* LiSc3Pd4 [Im-3m]: PBEsol aggregate compressional wave velocity VP 4.587 km/s, shear sound speed (polycrystalline) 2.021 km/s, ΘD (elastic) 266.8 K
* Al₂GaN₃ [P6₃mc, No. 186]: r2SCAN0 cell volume per atom 10.6 Å³/atom
* PtSSe [P2/m, No. 10]: r2SCAN (remark: doubtful: it includes the strain energy of another functional's geometry) enthalpy of formation -0.46 eV per atom
* GaY [Cmcm, No. 63]: LDA DOS within ~0.4 eV of EF 0.835 states/eV per atom